DFT results

Hg4S3Te in R3m
functional: DFT-PBEsol
minimum optical phonon frequency ω_min at the Γ point (imaginary modes negative): 15.21 cm^-1